r²SCAN predicts that Li2Nb2SeS3 [P3m1, trigonal] has a maximum phonon frequency of 453 cm-1, an ω_LO,max at Γ of 453 cm-1, a phonon band center of 256 cm-1, a Debye characteristic temperature from the first moment of the phonon spectrum of 491 K, a maximum phonon gap width Δω_max of 0 cm-1 and a zero-point energy (ZPE) of 47.6 meV atom⁻¹.
r2SCAN+U gives spinel LiFeCr4O8 a maximum phonon frequency of 696 cm-1, an ω_LO,max at Γ of 686 cm-1, a phonon band center of 417 cm-1, a Debye characteristic temperature from the first moment of the phonon spectrum of 800 K, a maximum phonon gap width Δω_max of 35 cm-1 and a zero-point energy (ZPE) of 77.6 meV atom⁻¹.